* SnTeS4 (Pmn2_1), gallium-on-tellurium substitution, 1 in 4: DFT (LDA) (remark: doubtful: it includes the strain energy of another functional's geometry) substitution energy -1.2 eV